DFT results

DFT (r2SCAN) run on Sc4Nb2In3N3 (space group C2/c, #15) finished: density of states at the Fermi level = 0.24 per eV per atom
DFT (r2SCAN) run on LaPtAgSn2 (space group P4/nmm) finished: density of states at the Fermi level = 0.35 per eV per atom
DFT (r2SCAN) run on Sr3Pd2Al4 (space group C2/m) finished: density of states at the Fermi level = 0.55 per eV per atom
DFT (r2SCAN) run on Ca2ScRh5B2 (space group P4/mbm, #127) finished: density of states at the Fermi level = 0.36 per eV per atom
DFT (r2SCAN) run on Sr2Pt4In3Bi (space group P-4m2, #115) finished: density of states at the Fermi level = 0.38 per eV per atom
DFT (r2SCAN) run on Y3Ru3Ge2Si (space group P-62m, #189) finished: density of states at the Fermi level = 0.28 per eV per atom
DFT (r2SCAN) run on Cr3Fe (space group Cmmm, #65) finished: density of states at the Fermi level = 0.28 per eV per atom
DFT (r2SCAN) run on Sc6Ni5Zn (space group Cmmm) finished: density of states at the Fermi level = 0.65 per eV per atom
DFT (r2SCAN) run on Fe3Co (space group Cmmm) finished: density of states at the Fermi level = 0.42 per eV per atom
DFT (r2SCAN) run on Ba3ZnAl4 (space group Pmmn, #59) finished: density of states at the Fermi level = 0.43 per eV per atom
DFT (r2SCAN) run on Mg5In4 (space group P63/mcm) finished: density of states at the Fermi level = 0.37 per eV per atom
DFT (r2SCAN) run on SrIr2Ga2 (space group P4/nmm, #129) finished: density of states at the Fermi level = 0.34 per eV per atom
r²SCAN+rVV10 run on SrInP (space group Pnma, #62) finished: density of states at the Fermi level = 0.079 per eV per atom
r²SCAN+rVV10 run on NiTh6Cl15 (space group Im-3m, #229) finished: density of states at the Fermi level = 0.20 per eV per atom
DFT (r2SCAN) run on Rh2Ga (space group Pnma, #62) finished: density of states at the Fermi level = 0.59 per eV per atom
DFT (r2SCAN) run on SrPt4In6 (space group I-42m) finished: density of states at the Fermi level = 0.44 per eV per atom